{"formula": "CuCdAuSiTe₄", "sg": "I-4", "case": "(110) surface", "xc": "r2SCAN+rVV10", "surface energy [J/m2]": 0.54}
{"formula": "TaPt", "sg": "P4/mmm", "xc": "the Boltzmann equation for a metal (on r2SCAN's electron-phonon coupling, with PBEsol's spin-orbit correction)", "mean free path of electrons at 300 K in r2SCAN, with any correction for spin-orbit coupling [nm]": 9.1, "phonon-limited resistivity at 300 K in r2SCAN, with any correction for spin-orbit coupling [μΩ cm]": 11.00, "resistivity at 300 K of a square wire 8 nm wide in r2SCAN, with any correction for spin-orbit coupling [μΩ cm]": 16.2, "Drude lifetime of the electrons at 300 K in r2SCAN, with any correction for spin-orbit coupling [fs]": 11.0, "ratio of the highest to the lowest resistivity by direction": 1.02, "phonon-limited resistivity at 300 K along the best direction [μΩ cm]": 10.88}
{"formula": "Zr₃Zn₂O", "sg": "P4₁32", "case": "(211) surface", "xc": "DFT (r2SCAN)", "work function [eV]": 3.42}
{"formula": "Mg₃TeO₆", "sg": "R-3", "xc": "the Bethe-Salpeter equation (on r2SCAN's bands)", "binding energy of the lowest singlet exciton by the Bethe-Salpeter equation [eV]": 1.112, "height of the lowest singlet exciton above the lowest triplet [meV]": 335.2, "best-polarised oscillator strength of the first bright exciton [per nm³]": 1.8, "total oscillator strength of the first bright exciton [per nm³]": 1.22, "separation of the lowest singlet from the first that isn't dark [meV]": 516, "height of the first bright exciton above the lowest singlet [meV]": 516}
{"formula": "La₂SiO₂", "sg": "I4/mmm", "xc": "r2SCAN+rVV10", "bulk modulus [GPa]": 61}
{"formula": "HfTe5", "sg": "Cmcm", "xc": "DFT (r2SCAN)", "transmittance of daylight through a film 10 nm thick [%]": 42, "plasmonic quality −ε1/ε2 at 633 nm": 0.00, "reflectance at 633 nm [%]": 47, "contrast of the reflectance between polarisations at 633 nm [points]": 31}
{"formula": "Ba₅Sb₂O₂", "sg": "Cc", "case": "(110) surface", "xc": "r2SCAN+rVV10", "surface energy [J/m2]": 0.62}
{"formula": "ScPd", "sg": "Pm-3m", "xc": "r2SCAN, from the Fermi surface", "mean plasma frequency [eV]": 6.82}
{"formula": "SnP2S6", "sg": "R3", "xc": "HSE06 with spin-orbit coupling where it matters, averaged at 300 K, over all directions", "mean hole mass in HSE06 [mₑ]": 1.15}
{"formula": "Ga₃Te", "sg": "R-3m", "xc": "r2SCAN+rVV10", "net moment [μB/atom]": 0.00}
{"formula": "Y₃ZrO₆", "sg": "R-3", "xc": "hybrid DFT (HSE06)", "computed band gap [eV]": 0.43}
{"formula": "Hg₂CdTe₂S", "sg": "Cmc2₁", "xc": "r2SCAN+rVV10, from the elastic constants", "longitudinal sound speed of a polycrystal [km/s]": 3.06, "shear sound speed of a polycrystal [km/s]": 1.38, "Debye temperature from the elastic constants [K]": 146}
{"formula": "MgPt₃Ga₃", "sg": "R-3", "case": "(2-1-13) surface", "xc": "DFT (r2SCAN)", "surface energy [J/m2]": 1.17}
{"formula": "AgZnGaSe₃", "sg": "C222₁", "xc": "hybrid DFT (HSE06)", "computed least direct gap [eV]": 1.58}
{"formula": "rhombohedral GdCr₃(BO₃)₄", "xc": "HSE06 with independent particles, at long wavelengths", "long-wave birefringence by independent particles on HSE06's bands": 0.069, "long-wave refractive index by independent particles on HSE06's bands": 1.87}
{"formula": "CuAsTe", "sg": "Pnma", "xc": "DFT (r2SCAN)", "shear modulus [GPa]": 23, "Young's modulus [GPa]": 61}
{"formula": "BaB₄O₇", "sg": "Pnma", "xc": "DFT (r2SCAN)", "density [g/cm³]": 4.55, "energy above competing phases [meV/atom]": -13, "cohesive energy [eV/atom]": 6.70, "experimental value": "BaB4O7 (monoclinic, P21/c): density 3.57 g/cm³ (single crystal)"}
{"formula": "ThMg", "sg": "Pm-3m", "case": "(310) surface", "xc": "DFT (r2SCAN)", "work function [eV]": 3.30}
{"formula": "SnP₂Se₆", "sg": "R3", "xc": "derived from AMSET without the carriers' screening of phonons (r2SCAN's bands fitted to HSE06's, with spin-orbit coupling), and from the phonons' Boltzmann equation (r2SCAN+rVV10)", "peak figure of merit with holes at 900 K for the lattice scaled from 300 K": 0.677}
{"formula": "Sr₃Y(BO₃)₃", "sg": "R-3", "xc": "hybrid DFT (HSE06)", "net moment [μB/atom]": 0.00}
{"formula": "Sc₄Ir₂In₅", "sg": "Pbam", "xc": "r2SCAN, intrinsic part, bands filled at 300 K", "spin Hall conductivity in r2SCAN [ħ/e S/cm]": 31, "spin Hall conductivity in r2SCAN with the spin along its own flow [ħ/e S/cm]": 252}
{"formula": "calcite LuBO₃", "case": "temperature: 300, carriers: electrons, doping: 19", "xc": "DFT (r2SCAN)", "longitudinal modulus, as AMSET was given it [GPa]": 250}
{"formula": "Dy₅Ni₂In₄", "sg": "Pbam", "xc": "r2SCAN+rVV10", "density [g/cm³]": 9.26, "energy above competing phases [meV/atom]": 2, "states at Fermi level [per eV per atom]": 0.63}
{"formula": "Nb₂BN", "sg": "Cmcm", "xc": "DFT (r2SCAN)", "density [g/cm³]": 7.92, "energy above competing phases [meV/atom]": 33, "cohesive energy [eV/atom]": 7.02, "states at Fermi level [per eV per atom]": 0.26, "experimental value": "density 7.85 g/cm³ (orthorhombic, powder, X-ray density, nitrogen-deficient Nb2BN(1-x), X-ray diffraction)"}